compound & system & theory & remark & segregation energy from an interstitial site in bulk Si (negative if bound) (most stable site) [eV] \\
\hline
interstitial As at the Σ19 (331)[1-10] symmetric tilt grain boundary in diamond-cubic Si & charge 0, one solute atom per 0.97 nm² & DD-PBE0 & not checked against measurements & -1.83 \\